First-principles data

At the MS1 level, Zr2N2O (I4/mmm) (remark: doubtful) shows a directionally averaged hole effective mass (harmonic mean) of 0.749 m_0. According to r2SCAN, Cd4Hg2STe5 (P3m1) (biaxially strained by -2% in the (0001) plane) (remark: without LO-TO splitting) has a highest Γ-point phonon frequency of 264 cm-1. According to HSE06, Na3AgI3Br (Pm-3m) (remark: without LO-TO splitting) has a highest Γ-point phonon frequency of 149 cm-1. According to PBEsol+D3(BJ), LiGaC (F-43m) has an E_f of 0.09 eV/atom. At the WC level, CsInZrF6 (C2) (remark: doubtful: it includes the strain energy of another functional's geometry) shows an E_f of -3.10 eV/atom. According to HSE06+D3, ZrAs2O6F2 (P-3m1) (pressure: 4 GPa) has an atomic volume of 12.9 Å3/atom. At the PBEsol level, CsLiCd3O4 (Cm) shows an electron effective mass m* of 0.23 m_0. According to mBEEF, Cs3SeO4H (P-43m) has an E_f of -1.34 eV/atom.